Calculated properties

G0W0@ωB97X-D3(BJ)//ωB97X-D3(BJ) run on gaseous CFI, name: fluoroiodomethylene (remark: not checked against measurements) finished: binding energy of occupied level 6 (counted from the highest, with levels of like energy grouped) = 21.5 eV, binding energy of occupied level 7 (counted from the highest, with levels of like energy grouped) = 23.4 eV, binding energy of occupied level 8 (counted from the highest, with levels of like energy grouped) = 40.2 eV